Calculated properties

Calculations on perovskite ErVO3 with r2SCAN+U yield a net magnetisation without the 4f contribution of 2 μB per formula unit and a non-4f contribution to the magnetisation of 0.42 T.
With r2SCAN+rVV10, we obtain for Pr3RuCl3 in #62 a net magnetisation without the 4f contribution of 0.00 μB per formula unit.